DFT results

trigonal AlN4Sc2Y (space group P3m1) | PBEsol (remark: without LO-TO splitting) | maximum zone-center phonon frequency (no LO-TO splitting): 666 cm⁻¹
Zr5Cd (space group Cmmm) | PET-OMat-S (machine-learned potential) (remark: without LO-TO splitting) | maximum zone-center phonon frequency (no LO-TO splitting): 179 cm⁻¹
hexagonal KLaO2 (space group P6_3/mmc) | r2SCAN+D4 (remark: without LO-TO splitting) | maximum zone-center phonon frequency (no LO-TO splitting): 445 cm⁻¹
orthorhombic CdPbSe4Sn2 (space group Pmmm), strained +1.12% in shear between [100] and [010] | N12 (remark: without LO-TO splitting) | maximum zone-center phonon frequency (no LO-TO splitting): 140 cm⁻¹
KRbRuS2Cl4 (space group I-4m2) | PBEsol (remark: without LO-TO splitting) | maximum zone-center phonon frequency (no LO-TO splitting): 451 cm⁻¹
cubic RhSn2 (space group Fm-3m) | vdW-DF2 (remark: without LO-TO splitting) | maximum zone-center phonon frequency (no LO-TO splitting): 120 cm⁻¹
orthorhombic ordered Ta0.5Nb0.5As0.5Sb0.5 (space group Pmm2) | PET-OMAD-S (machine-learned potential) (remark: without LO-TO splitting) | maximum zone-center phonon frequency (no LO-TO splitting): 264 cm⁻¹
RbBrCl2 (space group R-3m) | HSE06 (remark: without LO-TO splitting) | maximum zone-center phonon frequency (no LO-TO splitting): 282 cm⁻¹
rhombohedral AgAsSr2 (space group R-3m) | r2SCAN (remark: without LO-TO splitting) | maximum zone-center phonon frequency (no LO-TO splitting): 152 cm⁻¹
CuAlTe2 (space group I-42d), +3% biaxial strain in the (100) plane, other dimensions held | HSE06 (remark: without LO-TO splitting) | maximum zone-center phonon frequency (no LO-TO splitting): 306 cm⁻¹
orthorhombic Cu2S2SeSi (space group Imm2) | PBEsol (remark: without LO-TO splitting) | maximum zone-center phonon frequency (no LO-TO splitting): 532 cm⁻¹
tetragonal Ag2MgSe4Sn (space group I-42m), +0.5% (100) biaxial strain | HSEsol (remark: without LO-TO splitting) | maximum zone-center phonon frequency (no LO-TO splitting): 284 cm⁻¹
orthorhombic AlGa4In2P7 (space group Imm2), -2% uniaxial deformation along [100] | PBEsol (remark: without LO-TO splitting) | maximum zone-center phonon frequency (no LO-TO splitting): 450 cm⁻¹
LaYO2Te (space group I4mm) | LDA (remark: without LO-TO splitting) | maximum zone-center phonon frequency (no LO-TO splitting): 478 cm⁻¹
Ti2TaAl5 (space group I4/mmm) | PBEsol (remark: without LO-TO splitting) | maximum zone-center phonon frequency (no LO-TO splitting): 341 cm⁻¹
monoclinic CaNaS2Tl (space group C2/m) | PET-OMAD-S+D3(BJ) (machine-learned potential) (remark: without LO-TO splitting) | maximum zone-center phonon frequency (no LO-TO splitting): 259 cm⁻¹